MACE-MPA-0 (machine-learned potential) gives the AsScTe(010) surface (space group Pnma) (film thickness 5.8 Å) a γ_surf of 0.77 J m-2. SevenNet-l3i5 (machine-learned potential) predicts that the CTa2Zr(100) surface (space group Cmmm) (film thickness 7.2 Å) has a γ_surf of 1.45 J m-2. HSE12 gives the (10-10) surface of YGa3Al2 (space group P-3m1) (7.8 Å film) (remark: doubtful: it includes the strain energy of another functional's geometry) a γ_surf of 0.98 J m-2. DFT-PBEsol predicts that the (010) surface of RhPtGe2 (space group Pmn21) (11.1 Å film) has a γ_surf of 2.13 J m-2. optB88-vdW predicts that the (100) surface of Ba2As (space group I4/mmm) (7.4 Å film) (remark: doubtful: it includes the strain energy of another functional's geometry) has a γ_surf of 0.50 J m-2. PET-MAD-S 1.6 (machine-learned potential) gives the (11-20) surface of Mg3TiRh4 (space group R-3m) (6.5 Å film) a γ_surf of 1.99 J m-2. DFT-HSE06 predicts that the GeI3In(110) surface (space group Cmcm) (film thickness 12.4 Å) (remark: doubtful: the cells may differ in a second way, such as a distortion that only some of them made, so their differences needn't come from the stated change) has a γ_surf of 0.09 J m-2. HISS predicts that the Al2CY6(111) surface (space group Fm-3m) (film thickness 16.6 Å) (remark: doubtful: it includes the strain energy of another functional's geometry) has a γ_surf of 1.05 J m-2. DFT-r2SCAN gives the Ir4Mn(001) surface (space group I4/m) (film thickness 3.8 Å) (remark: not the ground state) a γ_surf of 2.78 J m-2. BEEF-vdW gives the GaPt2SiY(100) surface (space group P4/nmm) (film thickness 4.1 Å) (remark: doubtful: it includes the strain energy of another functional's geometry) a γ_surf of 1.26 J m-2. AM05 predicts that the Al5Cu3(100) surface (space group C2/m) (film thickness 9.2 Å) (remark: doubtful: it includes the strain energy of another functional's geometry) has a γ_surf of 1.37 J m-2. DFT-r2SCAN gives the GdTe2Tl(11-20) surface (space group R-3m) (film thickness 8.8 Å) a γ_surf of 0.49 J m-2. DFT-HSE06 predicts that the CuO6Y3(110) surface (space group P-1) (film thickness 8.6 Å) has a γ_surf of 1.13 J m-2. DFT (LDA) gives the (010) surface of In5P2Sb3 (space group Immm) (5.8 Å film) (remark: doubtful: it includes the strain energy of another functional's geometry) a γ_surf of 0.45 J m-2. DFT-HSE06 predicts that the CoNi3(11-20) surface (space group R-3m) (film thickness 7.3 Å) (remark: doubtful: it includes the strain energy of another functional's geometry) has a γ_surf of 1.68 J m-2. DFT-r2SCAN gives the Ba2Se3(010) surface (space group P-1) (film thickness 19.6 Å) a γ_surf of 0.46 J m-2. DFT-PBEsol gives the (001) surface of TiAl8 (space group I4/mmm) (7.8 Å film) a γ_surf of 1.35 J m-2. HISS gives the In3Ti(100) surface (space group I4/mmm) (film thickness 6.2 Å) (remark: doubtful: it includes the strain energy of another functional's geometry) a γ_surf of 1.14 J m-2. DFT-HSE06 predicts that the Al2NP(110) surface (space group Pmc21) (film thickness 9.0 Å) has a γ_surf of 0.90 J m-2. DFT-r2SCAN predicts that the FePdZr2(110) surface (space group P4/mmm) (film thickness 6.8 Å) has a γ_surf of 1.67 J m-2. MACE-MPA-0 (machine-learned potential) predicts that the (010) surface of Y2S3 (space group Pnma) (5.7 Å film) has a γ_surf of 0.79 J m-2. TM predicts that the NaS2Zr(11-20) surface (space group R-3m) (film thickness 9.1 Å) (remark: doubtful: it includes the strain energy of another functional's geometry) has a γ_surf of 0.84 J m-2. DFT-HSE06 predicts that the PdV(110) surface (space group P4/mmm) (film thickness 9.4 Å) (remark: doubtful: it includes the strain energy of another functional's geometry) has a γ_surf of 2.33 J m-2. PET-OMat-S (machine-learned potential) predicts that the In4MnRh5(110) surface (space group P4/mmm) (film thickness 4.5 Å) has a γ_surf of 1.21 J m-2.